Calculated properties

Formula, Symmetry, Method, MLIP-relaxed volume (no DFT relaxation) [Å^3/atom], Energy of formation ΔEf from a machine-learned interatomic potential at the geometry optimized with that potential rather than DFT [eV/atom], "ML-potential decomposition energy (negative if stable, structure relaxed by the potential and not by DFT) [meV/atom]"
MgBeF4, Cmcm, "a learned potential, on a structure that the potential relaxed and DFT didn't", 10.42, -3.691, 37
LiSc2VB4N2, R-3m, "a learned potential, on a structure that the potential relaxed and DFT didn't", 9.78, -0.788, 388
Ba3Be2ZrO6S, Fd-3m, "a learned potential, on a structure that the potential relaxed and DFT didn't", 18.39, -3.155, 67
Pb2In2Te3, C2/c, "a learned potential, on a structure that the potential relaxed and DFT didn't", 33.60, -0.225, 114
Ta2WC2, R3m, "a learned potential, on a structure that the potential relaxed and DFT didn't", 12.23, -0.493, 96
CaOs4B4, I4_1/acd, "a learned potential, on a structure that the potential relaxed and DFT didn't", 11.68, -0.136, 101
Sc8O5N, P4/mmm, "a learned potential, on a structure that the potential relaxed and DFT didn't", 12.68, -2.568, 110
NaTi2SbO6, R3, "a learned potential, on a structure that the potential relaxed and DFT didn't", 11.65, -2.620, 38
Ba5GaSb2N2, P4/mmm, "a learned potential, on a structure that the potential relaxed and DFT didn't", 29.42, -0.881, 107
Rh4AgSiP11, Cm, "a learned potential, on a structure that the potential relaxed and DFT didn't", 15.18, -0.516, 88
Ca3MgZn6N6F2, R3m, "a learned potential, on a structure that the potential relaxed and DFT didn't", 12.09, -1.040, 47
Ni3H2Se, I4/mmm, "a learned potential, on a structure that the potential relaxed and DFT didn't", 9.91, -0.127, 32